Q: What does r²SCAN shifted to the HSE06 gap give for Be₄KSbO₇ (space group P6₃mc, No. 186)?
A: The direct absorption onset at α = 1 μm⁻¹ is 6.05 eV, the calculated onset–gap separation (E_onset − E_gap) is 0.52 eV, the direct absorption onset at α = 10 μm⁻¹ is 6.35 eV, the α at 589 nm (direct transitions only) is 0.00 per μm and the photovoltaic efficiency limit of a 0.5 μm film from direct optical transitions is 0.0 %.

Task: estimate the r²SCAN+rVV10 shifted to the HSE06 gap result for C₇H₁₃Cl₃HgN₂ (space group Cc, No. 9).
Answer: direct absorption onset at α = 1 μm⁻¹ 4.54 eV, calculated onset–gap separation (E_onset − E_gap) 0.06 eV, direct absorption onset at α = 10 μm⁻¹ 4.86 eV, α at 589 nm (direct transitions only) 0.00 per μm and photovoltaic efficiency limit of a 0.5 μm film from direct optical transitions 0.0 %

Q: What does r²SCAN shifted to the HSE06 gap give for AlLi₂H₅ (space group Cmcm, No. 63)?
A: The direct absorption onset at α = 1 μm⁻¹ is 4.78 eV, the calculated onset–gap separation (E_onset − E_gap) is 0.72 eV, the direct absorption onset at α = 10 μm⁻¹ is 5.71 eV, the α at 589 nm (direct transitions only) is 0.00 per μm and the photovoltaic efficiency limit of a 0.5 μm film from direct optical transitions is 0.0 %.

Q: What does r²SCAN shifted to the HSE06 gap give for SnSrF₄ (space group P4/mmm, No. 123)?
A: The direct absorption onset at α = 1 μm⁻¹ is 5.41 eV, the calculated onset–gap separation (E_onset − E_gap) is 1.26 eV, the direct absorption onset at α = 10 μm⁻¹ is 5.50 eV, the α at 589 nm (direct transitions only) is 0.00 per μm and the photovoltaic efficiency limit of a 0.5 μm film from direct optical transitions is 0.0 %.

Q: What does r²SCAN shifted to the HSE06 gap give for AgKSO₄ (space group P31c, No. 159)?
A: The direct absorption onset at α = 1 μm⁻¹ is 5.32 eV, the calculated onset–gap separation (E_onset − E_gap) is 0.91 eV, the direct absorption onset at α = 10 μm⁻¹ is 6.48 eV, the α at 589 nm (direct transitions only) is 0.00 per μm and the photovoltaic efficiency limit of a 0.5 μm film from direct optical transitions is 0.0 %.

Q: What does r²SCAN shifted to the HSE06 gap give for TiZr₂O₆ (space group P4₂/mnm, No. 136)?
A: The direct absorption onset at α = 1 μm⁻¹ is 4.63 eV, the calculated onset–gap separation (E_onset − E_gap) is 0.44 eV, the direct absorption onset at α = 10 μm⁻¹ is 4.81 eV, the α at 589 nm (direct transitions only) is 0.00 per μm and the photovoltaic efficiency limit of a 0.5 μm film from direct optical transitions is 0.0 %.

Q: What does r²SCAN+rVV10 shifted to the HSE06 gap give for Cs5GaBr6 (space group C2/m)?
A: The direct absorption onset at α = 1 μm⁻¹ is 4.91 eV, the calculated onset–gap separation (E_onset − E_gap) is 0.01 eV, the direct absorption onset at α = 10 μm⁻¹ is 4.99 eV, the α at 589 nm (direct transitions only) is 0.00 per μm and the photovoltaic efficiency limit of a 0.5 μm film from direct optical transitions is 0.0 %.

Task: estimate the r²SCAN shifted to the HSE06 gap result for InPF6 (space group R-3m).
Answer: direct absorption onset at α = 1 μm⁻¹ 6.01 eV, calculated onset–gap separation (E_onset − E_gap) 0.32 eV, direct absorption onset at α = 10 μm⁻¹ 6.19 eV, α at 589 nm (direct transitions only) 0.00 per μm and photovoltaic efficiency limit of a 0.5 μm film from direct optical transitions 0.0 %

Q: What does r²SCAN+rVV10 shifted to the HSE06 gap give for InCdICl₂ (space group P2₁/m, No. 11)?
A: The direct absorption onset at α = 1 μm⁻¹ is 3.09 eV, the calculated onset–gap separation (E_onset − E_gap) is 0.27 eV, the direct absorption onset at α = 10 μm⁻¹ is 3.49 eV, the α at 589 nm (direct transitions only) is 0.00 per μm and the photovoltaic efficiency limit of a 0.5 μm film from direct optical transitions is 3.1 %.

Q: What does r²SCAN shifted to the HSE06 gap give for Hf₂MoO₁₂P₂ (space group Pbcn, No. 60)?
A: The direct absorption onset at α = 1 μm⁻¹ is 4.91 eV, the calculated onset–gap separation (E_onset − E_gap) is 0.12 eV, the direct absorption onset at α = 10 μm⁻¹ is 5.35 eV, the α at 589 nm (direct transitions only) is 0.00 per μm and the photovoltaic efficiency limit of a 0.5 μm film from direct optical transitions is 0.0 %.

Q: What does r²SCAN+rVV10 shifted to the HSE06 gap give for C₇H₇BN₂O (space group P2₁/c, No. 14)?
A: The direct absorption onset at α = 1 μm⁻¹ is 3.81 eV, the calculated onset–gap separation (E_onset − E_gap) is 0.03 eV, the direct absorption onset at α = 10 μm⁻¹ is 3.91 eV, the α at 589 nm (direct transitions only) is 0.00 per μm and the photovoltaic efficiency limit of a 0.5 μm film from direct optical transitions is 0.2 %.

Task: estimate the r²SCAN+rVV10 shifted to the HSE06 gap result for C₉H₁₃N₃O₃ (space group P1̄, No. 2).
Answer: direct absorption onset at α = 1 μm⁻¹ 3.52 eV, calculated onset–gap separation (E_onset − E_gap) 0.01 eV, direct absorption onset at α = 10 μm⁻¹ 3.63 eV, α at 589 nm (direct transitions only) 0.00 per μm and photovoltaic efficiency limit of a 0.5 μm film from direct optical transitions 1.2 %